{"compound": "GaN(10-10), with one NH2 on each top Ga and one H on each top N", "system": "reaction N-GaCl2* + NH3 → N-GaCl(NH2)* + HCl (co-reactant's ligand exchange; following N-H* + GaCl3 → N-GaCl2* + HCl; the grafted Ga is bonded to one N and one NH2 of the surface), 0.99 nm² cell", "method": "transition-state theory on RPBE//r2SCAN+rVV10", "remark": "r2SCAN+rVV10 missed its lab check on barriers; a higher saddle may lie on the way; the products lie above the transition state", "log10 of the gas-surface reaction rate per available site (s⁻¹) at a reactant partial pressure of 1 Torr and 100 °C": -9.7, "log10 of the gas-surface reaction rate per available site (s⁻¹) at a reactant partial pressure of 1 Torr and 200 °C": -7.3, "log10 of the gas-surface reaction rate per available site (s⁻¹) at a reactant partial pressure of 1 Torr and 300 °C": -5.7, "log10 of the gas-surface reaction rate per available site (s⁻¹) at a reactant partial pressure of 1 Torr and 400 °C": -4.6}